Computed values

Calculations on the band of the In-O stretch of OH bonded to Hf and In (one mode per cell) at the reacting site after the step O-HfCl3* + H2O → O-HfCl2(OH)* + HCl (earlier: HfCl4 binds at O-H and loses Cl as HCl) on amorphous InGaZnO4 with 6.9 OH per nm² (1.2 nm² cell) with GGA-PBEsol (remark: not checked against measurements; one small patch, and a learned potential made the glass; other bonds also changed, which the equation doesn't show; the product may have lower forms) yield an infrared intensity (per cell, field normal to the surface) of 16 km/mol. Calculations on substitutional hafnium on an titanium site in a-Ti<sub>35</sub>Al<sub>15</sub>N<sub>50</sub> (mean value over the sites sampled) with r²SCAN (remark: a learned potential made the glass) yield a Bader charge of Hf of 2.08 e, a Bader volume of Hf of 12.6 Å³, a magnetic moment of Hf of 0 μB and a distance from Hf to its nearest atom of 2.08 Å. With r2SCAN+rVV10, we obtain for the reaction O-SiF3* + H2O → O-SiF2(OH)* + HF (co-reactant's ligand exchange; following O-H* + SiF4 → O-SiF3* + HF; the grafted Si is bonded to one O of the surface) on α-cristobalite SiO2(101) with 4.9 single silanols per nm² (1.63 nm² cell) a highest occupied level of the slab (before the step, relative to vacuum) of -8.27 eV, a lowest unoccupied level of the slab (before the step, relative to vacuum) of -1.59 eV and a change in the cell's outward dipole (at the transition state, from the surface before the step) of -0.41 e Å. With rev-vdW-DF2, we obtain for CC(O)CCHO adsorbed on Ir(100) (remark: this method missed its lab check) a formation energy (against CH4(g), H2O(g) and H2(g)) of 4.92 eV. Calculations on the protonolysis reaction Si(OCH<sub>3</sub>)<sub>4</sub>(g) + HI(g) → SiI(OCH<sub>3</sub>)<sub>3</sub>(g) + CH<sub>3</sub>OH(g) with PW6B95-D3(BJ)//ωB97X-D3(BJ) yield a reaction enthalpy at 298 K of 26.6 kJ/mol. With PBEsol on r2SCAN geometries, we obtain for ruthenium interstitial in amorphous Sc<sub>2</sub>O<sub>3</sub> (E<sub>F</sub> = (E<sub>VBM</sub> + E<sub>CBM</sub>)/2) (remark: not checked against measurements; a learned potential made the glass) a most stable charge state of 2 e. With r2SCAN ΔSCF, we obtain for an added O atom (bonded to 4 Ti at 1.98 to 2.27 Å; 0.3 Å into the electrode from the electrode's outer plane) at interstitial O (0.3 Å into the electrode from the electrode's outer plane) in a stack of monoclinic HfO<sub>2</sub>(010) sandwiched between TiN(001) electrodes with an excess of 7.5 O atoms/nm² (remark: atoms' shifts narrowly missed their lab check; one small model of the interface; includes a wider rearrangement of the stack; atoms move off their sites; the shift's zero is unsure by a few tenths of an eV; includes this model's interface dipole) a core-level O 1s binding-energy shift (relative to the mean line 3 to 5.5 Å from the metal in the monoclinic HfO2(010) without the defect) of -0.27 eV. With r2SCAN on HSE06 geometries, we obtain for a substitutional carbon impurity at the oxygen site complexed with a substitutional scandium impurity at the hafnium site in monoclinic HfO<sub>2</sub> (charge 0, spin 1/2, on the O site with 3 Hf at a mean 2.08 Å, about C1 symmetry, nucleus: O with 3 Hf at 2.04 to 2.11 Å, 2.73 Å from the atom with the most spin) a quadrupole coupling eQVzz/h of ¹⁷O of 0.87 MHz and a net spin on the atom (in its Voronoi cell) of 0.041 electrons. With HSE06 on r2SCAN geometries, we obtain for an In atom (with a share of the trapped electrons; neighbours O at 2.06, 2.15, 2.28 and 2.52 Å; nearest metal In at 2.83 Å; 3.98 Å from the defect) at interstitial H (charge -1; as a hydroxyl; nearest metals In at 2.6 Å, In at 2.7 Å, In at 2.9 Å, In at 3.2 Å and In at 3.2 Å) in In<sub>2</sub>O<sub>3</sub> (amorphous) (remark: such values missed their lab check, which had only other elements; a learned potential made the glass; metals trap two of the electrons, and in HSE06 such forms are almost never as stable as charge +1; includes a lasting rearrangement of the glass) a quadrupole coupling C_Q of ¹¹⁵In of 326 MHz and a field-gradient asymmetry η of 0.67. Calculations on a shorted capacitor of wurtzite AlN (0001) on Pt(111) and under Ti-ended TiN(111) (8 cation planes thick, fcc Pt and rock-salt TiN strained to fit the film, abrupt single-domain model, polarized away from the top interface) with PBEsol on r2SCAN+rVV10 geometries (remark: not checked against measurements) yield an out-of-plane electric field in the film (negative if it opposes the polarization) of 6.6 MV/cm. With HSE06 ΔSCF, we obtain for an O atom (bonded to 2 Al at 1.84 to 1.96 Å and 1 In at 2.21 Å; 2.0 Å from the defect's centre; 0.5 Å into the amorphous Al2O3 from the interface) at an O vacancy (charge 0; 0.1 Å into the amorphous Al2O3 from the interface) in a stack of amorphous Al<sub>2</sub>O<sub>3</sub> layer on a bixbyite-structured In<sub>2</sub>O<sub>3</sub>(001) substrate (remark: atoms' shifts narrowly missed their lab check; one small model of the interface; includes a wider rearrangement of the stack) a core-level O 1s binding-energy shift (relative to the same atom without the defect) of 0.81 eV. Calculations on a bilayer of GaSe-type Ga2SSe (Se-Ga-Ga-S from the bottom) on PtSe2 in AbC BaaB stacking (atomic planes listed from the bottom, A/B/C for anions, layers strained to share one in-plane unit cell) with r2SCAN+rVV10 (remark: not checked against measurements) yield a valence band maximum relative to the vacuum above (at 0.21 of the way from Γ to K) of -5.862 eV, a share of the valence band maximum on layer 1 from the bottom of 58 %, a share of the valence band maximum on layer 2 from the bottom of 42 %, a conduction band minimum relative to the vacuum above (at 0.72 of the way from Γ to K) of -4.477 eV, a share of the conduction band minimum on layer 1 from the bottom of 98 % and a share of the conduction band minimum on layer 2 from the bottom of 2 %.